lithium bismuthate (C2/m, monoclinic) | DFT-PBE (remark: doubtful: it includes the strain energy of another functional's geometry) | energy relative to the R-3c structure: 14.93 meV/atom
cobalt tungsten phosphide (CoWP) (Pnma, orthorhombic), +2% uniaxial strain along [010] | DFT-PBEsol | density of states within about 0.4 eV of the Fermi level: 0.604 states/eV per atom | energy relative to the unstrained cell: 3.838 meV/atom | uniaxial stress, positive in tension: 5.350 GPa
barium hafnium sulfide (P3m1, trigonal) | PET-MAD-S 1.6 (machine-learned potential) | lowest optical phonon at the zone centre (negative if imaginary): 68.40 cm⁻¹
N8PbSi5 (Pm, monoclinic) | DFT-HSE06 | calculated band gap: 2.77 eV